Computed values

We ran DFT (PBE) on the (010) surface of Zr3WRu2Si3 (Amm2) (5.9 Å film) (remark: doubtful: it includes the strain energy of another functional's geometry) and found that its γ_surf is 2.5 J/m².
When a (11-20) slab of ZrWN2 (No. 187) (3.6 Å film) is calculated with SevenNet-l3i5 (machine-learned potential) (remark: doubtful), the γ_surf is 0.8 J/m².
We ran r2SCAN meta-GGA on a (101) slab of tetragonal titanium hydride (5.1 Å film) (remark: doubtful: it includes the strain energy of another functional's geometry) and found that its γ_surf is 1.4 J/m².
When a (11-20) slab of Al2PSb (No. 156) (6.1 Å film) is calculated with PET-OMat-S (machine-learned potential), the γ_surf is 0.5 J/m².
We ran MS2 on the (0001) surface of MnCo2 (P-3m1) (17.9 Å film) (remark: doubtful: it includes the strain energy of another functional's geometry) and found that its γ_surf is 2.6 J/m².
When a (110) slab of zinc-blende tantalum carbide (5.0 Å film) is calculated with r2SCAN meta-GGA (remark: doubtful: it includes the strain energy of another functional's geometry), the γ_surf is 2.4 J/m². In the lab, TaC (phase not stated) shows a mean surface energy of 1.29 J/m² (1373 K).
We ran revPBE on a (001) slab of bunsenite (nickel oxide) (8.4 Å film) (remark: not the ground state; doubtful: it includes the strain energy of another functional's geometry) and found that its γ_surf is 0.4 J/m².
We ran PET-OMAD-S (machine-learned potential) on a (11-20) slab of AlBAs2 (No. 160) (16.4 Å film) and found that its γ_surf is 0.5 J/m².